Compound; System; Theory; Remark; O 1s XPS binding energy shift (initial-state approximation) referenced to the mean of all O sites in the defect-free film [eV]; Initial-state O 1s core-level binding energy shift relative to the same atom in the defect-free structure [eV]
amorphous In-Ga-Zn oxide (In:Ga:Zn = 10:1:1); "O atom (bonded to 4 In; to 3 In without the defect; 2.64 Å from the defect) at an O vacancy holding two H (charge 0; as two H on metals; the missing O was bonded to 4 In; nearest metals In at 2.1 Å, In at 2.2 Å, In at 2.3 Å, In at 2.3 Å and In at 3.4 Å)"; r2SCAN meta-GGA; "not checked against measurements; a learned potential made the glass; with the core hole its sign may differ"; -0.29; -0.14